{"compound": "InAl2B2As5", "space_group": "P1, No. 1", "system": "P1 ordering, 50% unlike pairs", "method": "MACE-MPA-0 (machine-learned potential)", "formation energy from the elements [eV atom⁻¹]": 0.0}
{"compound": "Hf2FeN", "space_group": "P63/mmc", "method": "LDA", "DOS near EF (about ±0.2 eV) [states/eV per atom]": 0.491, "spin polarisation near the Fermi level [%]": -4.27, "maximum local spin moment [Bohr magnetons]": 0.636, "magnetocrystalline anisotropy K per atom (K > 0 for an easy axis) [meV per atom]": 0.033, "magnetocrystalline anisotropy constant K (K > 0 for an easy axis) [MJ/m³]": 0.394, "atomic orbital magnetic moment (most magnetic element) [Bohr magnetons]": 0.005}
{"compound": "In3GaAs2Sb2", "space_group": "Pmm2", "method": "r2SCAN", "atomic volume [Å^3/atom]": 30}
{"compound": "SrCuTeO6", "space_group": "P-31m, No. 162", "method": "r2SCAN", "DOS near EF (about ±0.4 eV) [states/eV per atom]": 0.286, "spin polarisation near the Fermi level [%]": 51.13, "maximum local spin moment [Bohr magnetons]": 0.209, "ΔE relative to the P312 configuration [meV per atom]": 274.9}